Simulation summary

KAgZn3O4 in Cm
functional: MACE-MPA-0 (machine-learned potential)
formation energy: -1.26 eV/atom

Sr2YAuO6 in Fm-3m
functional: optPBE-vdW
formation energy: -2.30 eV/atom

SrCaAu2Al2 in P-3m1
functional: SevenNet-0 (machine-learned potential)
formation energy: -0.62 eV/atom

Pb3HgSTe3 in R3m
functional: DFT (PBEsol)
formation energy: -0.31 eV/atom